Computed values

At the r2SCAN level, As$_{2}$BaCu$_{2}$ (space group P4/mmm) shows a reflectance at 450 nm of 34 %, a reflectance at 550 nm of 32 %, a reflectance at 633 nm of 27 % and a reflectance at 650 nm of 28 %.
At the r²SCAN+rVV10 level, CaI$_{6}$Pu (space group R-3) shows a plutonium site moment of 4.36 Bohr magnetons and an iodine site moment of -0.07 Bohr magnetons.
At the r²SCAN+rVV10 shifted to the HSE06 gap level, ordered K$_{2}$AgAs$_{0.5}$P$_{0.5}$ (space group Amm2) shows a refractive index along the a axis at 589 nm of 3.54, a refractive index for 589 nm light polarised parallel to the b-axis of 2.60 and a c-axis refractive index at 589 nm of 3.21.
According to r2SCAN, F$_{12}$K$_{6}$Ti (space group R-3) has a product of resistivity and electron mean free path along the least favourable axis of 200 ×10⁻¹⁶ Ω m² and a charge-current spin polarization P$_{j}$ of -100 %.
According to r²SCAN+rVV10 shifted to the HSE06 gap, Br$_{4}$RaSr (space group R-3m) has a long-wavelength index of refraction of 1.79, an electronic contribution to the dielectric constant of 3.20, a n(589 nm) of 1.82, a birefringence in the long-wavelength limit of 0.001, a double refraction for 589 nm light of 0.001 and an Abbe coefficient of 36.
According to r2SCAN, InIrPtSc (space group I-4m2) has a N(E$_{F}$) with SOC of 0.25 per eV per atom.
According to r2SCAN, BaIr12B6 (space group R-3m) has a NN Ir–B separation of 2.22 angstrom and a NN Ba–B separation of 3.37 angstrom.
According to r²SCAN+rVV10, CsI$_{3}$Yb (space group Pnma) has a G-modulus of 8.5 GPa, a modulus of elasticity in tension of 22.1 GPa, a Poisson ratio of 0.30, a ρ of 5.17 g/cc, a bulk modulus of elasticity of 18.4 GPa and an elastic anisotropy (universal index) of 0.76.
According to r²SCAN+U shifted to the HSE06 gap, Cr$_{2}$NiO$_{8}$Pb (space group P-3m1) has an E$_{onset}$ (direct absorption, α = 1/μm) of 3.67 eV, a calculated absorption onset energy minus bandgap of 0.13 eV, an E$_{onset}$ (direct absorption, α = 10/μm) of 3.84 eV, an α$_{direct}$ at λ = 589 nm of 0.00 per μm and an ideal solar conversion efficiency of a 0.5 micron thick PV cell without phonon-assisted absorption of 0.6 %.
At the r2SCAN level, Al$_{4}$CaGa$_{2}$Pd (space group P4/mmm) (remark: metallic, and in good metals electrons carry most of the heat) shows a B/G of 1.82, a longitudinal acoustic velocity of 5.81 km/s, a v$_{t}$ of 3.27 km/s, an average elastic wave velocity v$_{m}$ of 3.64 km/s, a Θ$_{D}$ of 409 K and a theoretical minimum κ$_{L}$ of 0.98 W/(m·K).
At the r²SCAN+U shifted to the HSE06 gap level, MnO$_{4}$W (space group P2$_{1}$/c) shows a calculated absorption onset energy minus bandgap of 0.63 eV, an E$_{onset}$ (direct absorption, α = 10/μm) of 2.56 eV, an α$_{direct}$ at λ = 589 nm of 2.1 per μm and an ideal solar conversion efficiency of a 0.5 micron thick PV cell without phonon-assisted absorption of 18.5 %.
According to r²SCAN shifted to the HSE06 gap, BaEu$_{2}$F$_{8}$ (space group C2/m) has a long-wavelength index of refraction of 1.52, an electronic contribution to the dielectric constant of 2.31, a n(589 nm) of 1.53, a birefringence in the long-wavelength limit of 0.022, a double refraction for 589 nm light of 0.022 and an Abbe coefficient of 110.
At the r2SCAN level, IrNi$_{3}$Pt$_{4}$ (space group I4/mmm) shows a stiffness matrix element C$_{11}$ of 356 GPa, a stiffness matrix element C$_{12}$ of 205 GPa, a stiffness matrix element C$_{13}$ of 195 GPa, a stiffness matrix element C$_{33}$ of 347 GPa, a stiffness matrix element C$_{44}$ of 137 GPa and a stiffness matrix element C$_{66}$ of 133 GPa.
At the r2SCAN level, Ag9In4 (space group P-43m) shows an average atomic basin volume of silver from Bader analysis of 18.6 Å³ and an average atomic basin volume of indium from Bader analysis of 19.3 Å³.
According to r2SCAN, AgAlCu$_{2}$ (space group Pmmn) has a NN Cu–Al separation of 2.57 angstrom and a NN Cu–Ag separation of 2.69 angstrom.
According to r2SCAN, Mg3Ag4 (space group I4/mmm) has an Ag 4d contribution to N(E$_{F}$) in states per eV per Ag atom of 0.027.